## Ti3MoIr (Cmcm)
DFT (r2SCAN) results
formation energy from the elements: -0.6 eV per atom

## Ti₄Zr(101) slab (I4/m), 10.5 Å film
DFT-PBEsol results
surface formation energy: 2.0 J m⁻²

## AuSe₄Y₅(100) slab (I4/m), 18.1 Å film
hybrid DFT (HSE06) results
work function Φ: 2.8 eV

## Ba₂CuNPd (P4/mmm)
DFT (r2SCAN) results
N(E) within ~0.4 eV of EF: 0.254 states/eV per atom

## RbCaCl₃ (rubidium calcium chloride) (P4/mbm)
DFT (r2SCAN) results
atomic volume: 30 A^3/atom

## AlGe₃Ni₄Y₂ (P4̄m2)
DFT (r2SCAN) results
N(E) within ~0.4 eV of EF: 0.576 states/eV per atom

## La2PdCu3As4 (C222)
hybrid DFT (HSE06) results
N(E) within ~0.4 eV of EF: 0.180 states/eV per atom

## AlB2-type titanium diboride, Pt_Ti, 1 in 8
hybrid DFT (HSE06) results
ΔE_sub: 5.6 eV

## IrSn₂, thin (311)-oriented layer, about 8 Å thick, with Ga for the outermost Sn
hybrid DFT (HSE06) results
work function Φ: 4.6 eV

## Al₅As₄InP₂ (P3m1), V_P× (site 2 of 2), 48-atom cell
DFT (r2SCAN) results
average nearest-neighbor outward relaxation at the defect site: -0.124 angstrom
maximum host-atom displacement: 0.507 angstrom

## Co₂Cu₂In₃Sb₃(112̄0) slab (P3m1), 4.1 Å film
DFT (r2SCAN) results
remark: doubtful: it includes the strain energy of another functional's geometry
surface formation energy: 0.7 J m⁻²

## MgMnPd6 (I4mm), neutral Mg vacancy, 32-atom cell
hybrid DFT (HSE06) results
highest spin magnetic moment among all atomic sites: 4.480 μB

## Ag₂AsBaBi (P4/nmm), Sr_Ba, 1 in 8
DFT-PBEsol results
N(E) within ~0.4 eV of EF: 0.265 states/eV per atom

## O₆OsRa₂Y (Fm3̄m), Se_O, 1 in 18
r²SCAN+D3(BJ) results
remark: not the ground state; doubtful: the cell isn't fully relaxed
ΔE_sub: 4.8 eV

## B4NP2As (Cm), (010) surface, 6.1 Å film
PET-MAD-S 1.6 (machine-learned potential) results
surface formation energy: 0.6 J m⁻²

## Na3LiO4 (Cm)
DFT-PBEsol results
atomic volume: 13 A^3/atom